Calculated properties

Compound, Space group, Case, Method, Remark, Result
Mg2NF, Fd-3m, -, WC, -, calculated band gap 0.93 eV
Sc4PS4, I4/m, "neutral S vacancy, 36-atom cell", r²SCAN, -, mean radial displacement of the defect's first coordination shell (positive outward) 0.043 Å; largest displacement magnitude among host-lattice atoms 0.074 Å
ordered W0.625Mo0.375(10-10) surface, "R32, rhombohedral", 10.2 Å film, HSE06, -, calculated band gap 0.00 eV
SrCu2Se2, P-3m1, "(11-20) surface, 6.2 Å film", PET-OMat-S+D3(BJ) (machine-learned potential), -, specific surface energy 0.68 J/m2
HgSnS, "P21/m, monoclinic", -, r²SCAN, doubtful: it includes the strain energy of another functional's geometry, formation energy -0.24 eV per atom
K3GeSe3, "C2/m, monoclinic", "point defect Pb(Ge), 1 in 4", r2SCAN+rVV10, -, energy of substitution 0.85 eV
hcp Ag, P63/mmc, "Pd substituting for Ag, 1 in 36", rev-vdW-DF2, doubtful: it includes the strain energy of another functional's geometry, energy of substitution -0.06 eV
ZrGe2N4, "Cc, monoclinic", -, HSE06, -, lattice constant a 6.427 Å; unit cell dimension b 9.951 Å; c-axis length 5.874 Å; conventional-cell β 118.5 °